When a Sb substitutional on Se (site 2 of 2) in Sn4PtS8Se2 (Cm, No. 8) (substitution level 1/4) is calculated with r2SCAN+D3(BJ), the lattice parameter a is 22.49 angstrom, the cell parameter along the b axis is 3.661 angstrom, the lattice parameter c is 8.779 angstrom, the mean dopant–neighbour distance over the 3 closest atoms is 2.895 angstrom and the relative change in volume per atom is 0.974 %.

When Mo15Co (Pm-3m, No. 221) is calculated with DFT (PBEsol), the lattice parameter a is 6.223 angstrom.

When Pb substituting for V (site 1 of 2) in Cs2NaVF6 (R-3m) (1 in 4) is calculated with DFT (r2SCAN), the lattice parameter a is 6.386 angstrom, the lattice parameter c is 31.61 angstrom, the mean dopant–neighbour distance over the 6 closest atoms is 2.405 angstrom and the relative change in volume per atom is 8.515 %.

We ran DFT (PBEsol) on WNbCo3Al3 (P4mm, No. 99) and found that its lattice parameter a is 3.712 angstrom, its lattice parameter c is 7.775 angstrom, its density is 8.286 g/cc, its average nearest-neighbour interatomic distance is 2.524 angstrom and its average distance d_avg from W to the 4 nearest atoms is 2.418 angstrom.

When Ga substituting for Zn in Zn2SbNi3O8 (R-3m) (1 in 4) is calculated with DFT (r2SCAN) (remark: not the ground state), the lattice parameter a is 5.892 angstrom, the lattice parameter c is 14.91 angstrom, the mean dopant–neighbour distance over the 4 closest atoms is 1.895 angstrom and the relative change in volume per atom is 0.165 %.

We ran DFT (PBEsol) on a Te substitutional on Cl in a sheet of RuTlOCl4 (substitution level 1/16) and found that its lattice parameter a is 3.644 angstrom, its cell parameter along the b axis is 7.036 angstrom, its z_max − z_min of the atomic positions is 3.804 angstrom, its average distance from the dopant site to its nearest neighbor is 2.591 angstrom and its change in the in-plane area per atom is -0.330 %.

We ran r2SCAN+D3(BJ) on NbS2 (R-3m, No. 166) and found that its lattice parameter a is 3.366 angstrom, its lattice parameter c is 18.06 angstrom, its density is 4.413 g/cc, its average nearest-neighbour interatomic distance is 2.471 angstrom and its average spacing between neighboring layers is 6.021 angstrom. Experimentally, NbS2 (rhombohedral, R3m) has a density of 4.4 g/cm³ (298 K).

When ordered In0.625Al0.375P0.375As0.625 (Pm, No. 6) is calculated with hybrid DFT (HSE06), the lattice parameter a is 7.170 angstrom, the cell parameter along the b axis is 4.139 angstrom and the lattice parameter c is 13.59 angstrom.